r2SCAN gives a Zn atom (neighbours O at 1.97, 2.05, 2.05 and 2.09 Å; H at 1.72 Å; nearest metal In at 2.91 Å; 1.72 Å from the defect) at interstitial H (charge -1; as H on metal; nearest metals Zn at 1.7 Å, In at 1.8 Å, Zn at 2.8 Å, In at 2.8 Å and Ga at 2.9 Å) in amorphous InGaZnO₄ (remark: not checked against measurements; a learned potential made the glass; usually not the lowest form at this charge; without the cell's charged background, about 0.2 eV higher per unit of positive charge; with the core hole its sign may differ) a ΔEB(Zn 1s, initial state) with respect to the pristine-film Zn average of 0.11 eV and a Zn 1s BE shift (initial state only, same atom, defective minus pristine) of -0.01 eV.